Calculated properties

compound, symmetry, system, theory, remark, surface energy per unit area [J/m2]
monoclinic Sc₆Se₂S(110) surface, P2₁/c, -, r2SCAN, -, 1.07
orthorhombic Gd₃CuO₆(110) surface, Cmc2₁, -, r2SCAN, -, 1.12
cubic Ti₂WIn(210) surface, Fm3̄m, -, r2SCAN, -, 2.22
orthorhombic ZnBe₂S₃(310) surface, Cmc2₁, -, r2SCAN, -, 0.58
D023 hafnium trialuminide(112) surface, I4/mmm, -, r2SCAN, -, 1.68
tetragonal Y₂NiBi₄(001) surface, P4̄m2, no spin, r²SCAN+rVV10, -, 0.77
Heusler Co₂MnGe(111) surface, -, -, RPBE, -, 2.06
monoclinic NaBa₄B₁₀O₁₈ClF₂(102̄) surface, P2₁/c, -, r2SCAN, -, 0.57
beta-tantalum oxynitride(111̄) surface, -, -, PBEsol, -, 1.40
hexagonal CaGa₅(213̄0) surface, P6/mmm, -, r²SCAN+rVV10, -, 0.59
pilsenite (Bi4Te3), R-3m, (10-17) surface, r²SCAN+rVV10, -, 0.43
MnSnI4, C2/m, (40-1) surface, r²SCAN+rVV10, -, 0.16
pyrophanite (manganese titanate), -, (011̄2) slab, r2SCAN, -, 1.17
ZnBeO2, Pna21, (010) surface, r2SCAN, -, 1.29
Mg8FeIn7F40, C2, (31-1) surface, r2SCAN, may be polar, 0.68
monoclinic Na₃InS₃(100) surface, C2/c, -, r2SCAN, -, 0.34
monoclinic Ba₂GaGeP(001) surface, P2₁/m, -, r2SCAN, -, 0.54
MgHgSe2, I-42d, (100) surface, r2SCAN, -, 0.38
orthorhombic TaWB(100) surface, Fmmm, -, r2SCAN, -, 3.57
triclinic Hf₇N₈(212) surface, P1̄, -, r2SCAN, -, 1.57
Nb3AsTe3, P63/m, (12-31) surface, r²SCAN+rVV10, -, 0.95
tetragonal NbW₇(100) surface, P4/mmm, -, r2SCAN, -, 3.40
tetragonal Lu₂GeTe(001) surface, I4₁/amd, -, r²SCAN+rVV10, -, 0.89
pseudobrookite cobalt dititanate(001) surface, -, -, r²SCAN+U+rVV10, -, 1.16